[r2SCAN meta-GGA] zinc-blende GaN, -1.6% uniaxial strain along [110]: CBM effective mass = 0.17 m_0; vs measured: unstrained GaN (zincblende, F-43m): electron mass = 0.15 m_e
[HSE12] Rb2ZnHgF6 (space group Fm-3m): calculated direct band gap = 4.328 eV
[GFN1-xTB (tight binding)] Cu1 Pd6 (space group No. 12): atomic volume = 15.4 A^3/atom
[PBEsol+U+SOC] Mg3Mn3Se2Te4 (space group P3m1): total magnetic moment per atom = 1.25 μ_B/atom
[HSE06 hybrid DFT] tetragonal zircon BiVO₄ (space group No. 141), +1.5% uniaxial strain along [001]: mean transverse normal strain = -0.543 %
[r2SCAN meta-GGA] K1 O2 Y1 (space group No. 194) (remark: doubtful): directional harmonic mean hole mass ⟨1/m_h*⟩⁻¹ = 1.490 m_0
[HSE06+D3] Sb2Te3 (space group P-3m1), +1% uniaxial strain along [1-100]: mean transverse normal strain = -0.232 %
[PET-OMAD-S (machine-learned potential)] Al1 Ga2 N3 (space group No. 20): atomic volume = 11.1 A^3/atom